According to MACE-MPA-0+D3(BJ) (machine-learned potential), YAgSSe in P21, monoclinic has a volume of 22.3 Å³/atom.
At the DFT-PBEsol level, Pd replacing Pt in Pt2Al in Fm-3m, cubic (on 1 of 16 sublattice sites) shows a density of states within about 0.4 eV of the Fermi level of 0.293 states/eV per atom.